DFT results

Formula & Symmetry & System & Functional & G-modulus [GPa] & Young's modulus [GPa] \\
\hline
Hf3GeO8 & I-42m & - & DFT (r2SCAN) & 54 & 149 \\
W$_{11}$B$_{4}$P$_{4}$ & P-4m2 & - & DFT (r2SCAN) & 141 & 366 \\
CeRhPt$_{2}$ & P-3m1 & - & DFT (r2SCAN) & 67 & 179 \\
WCrP$_{2}$ & P6$_{3}$/mmc & - & DFT (r2SCAN) & 111.9 & 265 \\
TaRhGe & Pnma & - & DFT (r2SCAN) & 101 & 266 \\
Rb$_{2}$VO$_{2}$(AsO$_{4}$) & P2$_{1}$ & - & DFT (r2SCAN) & 9.5 & 24 \\
lead metagermanate & P-31c & - & r2SCAN+rVV10 & 32 & 79 \\
Zr2ZnB2 & P63/mmc & - & DFT (r2SCAN) & 109 & 259 \\
SrGdAu2Ge2 & P-3m1 & - & DFT (r2SCAN) & 34 & 88 \\
BaS2 & C2/c & - & r2SCAN+rVV10 & 14 & 38 \\
ditantalum silicide & I4/mcm & - & DFT-PBE & 113 & 288 \\
ThScSi & I4/mmm & - & DFT (r2SCAN) & 44.8 & 114 \\
GaZrTe & I4/mmm & - & DFT (r2SCAN) & 59 & 145 \\
GdRh$_{3}$Si$_{2}$ & Imma & - & DFT-PBE & 92.4 & 235 \\
LaGdAu & Pnma & - & DFT (r2SCAN) & 15 & 40 \\
ZrFe$_{2}$Si$_{2}$ & I4/mmm & no spin & DFT (r2SCAN) & 102 & 261 \\